DFT results

According to DFT-PBEsol, a (001)-oriented titanium surface (space group Fm-3m) (12.3 Å thick film) has a density of states within about 0.2 eV of the Fermi level of 2.085 states/eV per atom. When bulk GeO2 (hexagonal, quartz type, P3121) is measured, the band gap is 6.6 eV. At the PBE0@PBE level, the (0001) surface of α-quartz GeO2 (space group P3221) (5.7 Å film) shows a calculated smallest direct gap of 4.685 eV. At the PET-MAD-S 1.6 (machine-learned potential) level, the (001) surface of lead tungsten sulfide (PbWS4) (space group I4_1/a) (7.8 Å thick film) shows a surface energy of 0.11 J/m². At the DFT-PBEsol level, ordered K2.5Na0.5Sb (space group P3m1) shows a volume of 39.7 Å³ per atom. According to MACE-MPA-0 (machine-learned potential), Ta3NbN4 (space group Pm) has a shear modulus (Hill average) of 46.28 GPa, a Young's modulus (Hill average) of 130.1 GPa and a Poisson's ratio (Hill average) of 0.405. At the rVV10 level, barium palladium bismuth arsenide (Ba2Pd4BiAs3) (space group I4mm) (remark: doubtful: it includes the strain energy of another functional's geometry) shows an energy of mixing from BaPd2As2 and BaPd2Bi2 in the P4/mmm structure of 20.19 meV/atom. According to DFT (r2SCAN), fluorine incorporated on the hydrogen sublattice in molybdenum hydride (MoH) (space group P4_2/mmc) (25% F doping) has a density of states within about 0.4 eV of the Fermi level of 0.479 states/eV per atom. At the DFT-PBE level, magnesium indium hafnium oxide (MgIn6HfO12) (space group C2) shows a volume of 15.4 Å³ per atom. According to PET-MAD-S 1.6 (machine-learned potential), the (11-20) surface of Ga2NP (space group P3m1) (7.0 Å film) has a surface energy of 0.45 J/m². At the DFT-PBEsol level, the (111) surface of LaIn3 (space group Pm-3m) (10.8 Å film) shows a work function of 3.58 eV. At the DFT-PBEsol level, the (101) surface of Ni2B (space group I4/mcm) (6.4 Å film) shows a surface energy of 2.68 J/m². At the DFT-PBE level, NiAgAl2 (space group R3m) shows a lattice constant a of 2.853 Å, a lattice constant c of 25.66 Å, a density of 6.073 g/cm³, a mean distance to the nearest neighbour of 2.598 Å and a shortest distance between two atoms of 2.424 Å.